Task: estimate the r2SCAN+U result for CoPO4 (Pnma, orthorhombic).
Answer: mean voltage with Li down to 1.5 V 3.19 V, capacity for Li down to 1.5 V 522 mAh/g, change of volume with Li down to 1.5 V 31 % and share of the capacity that fully reducing Co could supply 100 %

Task: estimate the r2SCAN+U result for thortveitite-type Co2As2O7.
Answer: mean voltage with Li down to 1.5 V 2.75 V, capacity for Li down to 1.5 V 371 mAh/g, change of volume with Li down to 1.5 V 32 % and share of the capacity that fully reducing Co could supply 76 %

Q: What does r2SCAN+U give for FePO4 (I-4, tetragonal)?
A: The mean voltage with Li down to 1.5 V is 2.70 V, the capacity for Li down to 1.5 V is 533 mAh/g, the change of volume with Li down to 1.5 V is -11 % and the share of the capacity that fully reducing Fe could supply is 100 %.

Task: estimate the r2SCAN meta-GGA result for Al3Sn2F17 (C2/c, monoclinic).
Answer: mean voltage with Li down to 1.5 V 3.15 V, capacity for Li down to 1.5 V 334 mAh/g and change of volume with Li down to 1.5 V 13 %